Simulation summary

formula & space group & system & theory & remark & result \\
\hline
a-SiO$_{2}$ with 4.1 surface OH sites per nm² & - & band of the antisymmetric Si-C stretch of CH3 bonded to Si (mixed with the skeletal bend at Si bonded to two C and two O; rock of CH3 bonded to Si; one mode per cell) at the reacting site after the step O-H* + O-SiMe2(NMe2)* → (O)2SiMe2* + HNMe2 (earlier: SiMe2(NMe2)2 binds at O-H and loses NMe2 as HNMe2), 1.5 nm² cell & r2SCAN+rVV10 & such values missed their lab check in r2SCAN+rVV10; one small patch, and a learned potential made the glass; the product may have lower forms & harmonic wavenumber 827 cm-1 \\
bare Si(100), with buckled dimers (p(2×2)) & - & band of the Mo-O stretch of O bonded to Mo and Si (mixed with the skeletal bend at Si bonded to O and three Si; one mode per cell) at the reacting site after the step MoO2Cl2 → MoO2Cl* + Cl*, 1.2 nm² cell & rev-vdW-DF2 & the product may have lower forms & harmonic wavenumber 585 cm-1 \\
hydroxylated monoclinic ZrO2(-111), with 4.5 bridging OH per nm² & - & band of the bend of OH bonded to two Zr (the 2nd highest in wavenumber of 4 such; one mode per cell) at the reacting site after the step O-H* + MoO2Cl2 → O-MoO2Cl* + HCl, 1.3 nm² cell & DFT (PBEsol) & such values missed their lab check in r2SCAN+rVV10; the product may have lower forms & harmonic wavenumber 773 cm-1 \\
hydroxylated m-HfO$_{2}$($\bar{1}$11) with 2.3 terminal and 2.3 bridging OH groups per nm² & - & band of the Hf-O stretch of OH bonded to Hf (one mode per cell) at the reacting site before the step O-H* + MoO2Cl2 → O-MoO2Cl* + HCl, 1.3 nm² cell & r2SCAN+rVV10 & such values missed their lab check in r2SCAN+rVV10; less sure, as it couples to atoms that were held & harmonic wavenumber 540 cm-1 \\
β-Si$_{3}$N$_{4}$(0001) surface terminated with 6.0 NH$_{2}$ and 6.0 NH per nm² & - & band of the rock of NH2 bonded to Si (one mode per cell) at the reacting site after the step N-H* + SiMe2(NMe2)2 → N-SiMe2(NMe2)* + HNMe2, 1.5 nm² cell & rev-vdW-DF2 & such values missed their lab check in r2SCAN+rVV10; the product may have lower forms & harmonic wavenumber 887 cm-1 \\
alpha-Al$_{2}$O$_{3}$ & R$\bar{3}$c, rhombohedral & oxygen interstitial complexed with hydrogen at an interstitial site (O$_\text{i}$–H$_\text{i}$), charge -1, C1 symmetry, local vibrational mode: the highest of 5, mainly a stretch of O-H & RPBE at r2SCAN's lattice & rough, as the stretch pulls hard on its neighbours & harmonic wavenumber (80-site cell, one k-point) 2877 cm-1 \\
wurtzite GaN & P63mc & vacancy of Ga next to interstitial H, charge -1, C1 but nearly Cs symmetry, local vibrational mode: the 4th highest of 4, mostly of atoms other than the defect's H, in a phonon gap & DFT (r2SCAN) & its lab check passed, but had no case like this & harmonic wavenumber 470 cm-1; harmonic wavenumber (D in place of the defect's H) 459 cm-1; harmonic wavenumber (¹⁵N in place of ¹⁴N at an N 1.03 Å from the defect's H) 459 cm-1 \\
Si0.5Ge0.5(100)-(2×1), with one H on each dimer atom & - & band of the antisymmetric N-C stretch of CH3 bonded to N (mixed with the skeletal bend at Hf bonded to three N and Si; rock of CH3 bonded to N; 3 modes per cell) at the reacting site after the step Si-H* + Hf(NMe2)4 → Si-Hf(NMe2)3* + HNMe2, 1.2 nm² cell & r2SCAN+rVV10 & one random arrangement of the alloy; the product may have lower forms & harmonic wavenumber (intensity-weighted mean) 1183 cm-1 \\
bixbyite In$_{2}$O$_{3}$ & - & substitutional carbon impurity at the oxygen site complexed with a substitutional carbon impurity at the oxygen site (CO–CO), charge +4, C1 symmetry, local vibrational mode: the 4th highest of 6 found about its light atoms & DFT (r2SCAN) & its lab check passed, but had no case like this; further local modes may be missing & harmonic wavenumber 815 cm-1; harmonic wavenumber (¹³C in place of ¹²C at both of the defect's C) 788 cm-1 \\
gaseous SbHBr⁻ & - & singlet, anion of: bromohydridoantimony & ωB97X-D3(BJ) & - & harmonic wavenumber (mode 1 of 3 in ascending order) 214 cm-1; harmonic wavenumber (mode 2 of 3 in ascending order) 585 cm-1; harmonic wavenumber (mode 3 of 3 in ascending order) 1901 cm-1 \\
Ge(100)-(2×1), with one H on each dimer atom & - & band of the Ge-H stretch of GeH bonded to three Ge (3 modes per cell) at the reacting site before the step Ge-H* + MoO2Cl2 → Ge-MoO2Cl* + HCl, 1.3 nm² cell & rev-vdW-DF2 & - & harmonic wavenumber (intensity-weighted mean) 1966 cm-1 \\
AlN(10$\bar{1}$0) fully covered with Al–NH$_{2}$ and N–H groups (one adsorbate per top-layer Al or N) & - & band of the scissor of NH2 bonded to Al (one mode per cell) at the reacting site after the step N-H* + SiMe3(NMe2) → N-SiMe3* + HNMe2, 0.9 nm² cell & r2SCAN+rVV10 & the product may have lower forms & harmonic wavenumber 1570 cm-1; harmonic wavenumber with D in place of H 1159 cm-1 \\
gaseous MoCl(OH)⁺ & - & quartet, cation of: chloro(hydroxo)molybdenum & ωB97X-D3(BJ) & - & harmonic wavenumber (mode 1 of 6 in ascending order) 114 cm-1; harmonic wavenumber (mode 2 of 6 in ascending order) 482 cm-1; harmonic wavenumber (mode 3 of 6 in ascending order) 484 cm-1; harmonic wavenumber (mode 4 of 6 in ascending order) 641 cm-1; harmonic wavenumber (mode 5 of 6 in ascending order) 848 cm-1; harmonic wavenumber (mode 6 of 6 in ascending order) 3766 cm-1 \\
hydroxylated (0001) face of La$_{2}$O$_{3}$ in the hexagonal phase with an areal density of 10.0 OH per nm² & - & band of the bend of OH bonded to three La (mixed with the skeletal bend at OH bonded to three La; antisymmetric La-O stretch of OH bonded to three La; the 6th highest in wavenumber of 6 such; 10 modes per cell), 1.2 nm² cell & rev-vdW-DF2 & such values missed their lab check in r2SCAN+rVV10; one of several forms of this termination; less sure, as it couples to atoms that were held & harmonic wavenumber (intensity-weighted mean) 398 cm-1 \\
wurtzite ZnO & - & substitutional tin impurity at the zinc site complexed with a substitutional sulfur impurity at the oxygen site (SnZn–SO), charge +2, C3v symmetry, local vibrational mode: the highest of 2 found about its light atoms, mainly a stretch of Sn-S, in a phonon gap & DFT (r2SCAN) & its lab check passed, but had no case like this; further local modes may be missing & harmonic wavenumber 341 cm-1; harmonic wavenumber (³⁴S in place of ³²S at the defect's S) 335 cm-1 \\
4H-SiC & - & hydrogen at an interstitial site complexed with a substitutional boron impurity at the silicon site (H$_\text{i}$–B$_\text{Si}$), 4H polytype, charge 0, C3v symmetry, local vibrational mode: the 2nd highest of 3, in a phonon gap & DFT (r2SCAN) & its lab check passed, but had no case like this & harmonic wavenumber 672 cm-1; harmonic wavenumber (96-site cell, one k-point) 676 cm-1; harmonic wavenumber (D in place of the defect's H) 660 cm-1; harmonic wavenumber (¹⁰B in place of ¹¹B at the defect's B) 676 cm-1; harmonic wavenumber (¹³C in place of ¹²C at a C 1.09 Å from the defect's H) 660 cm-1 \\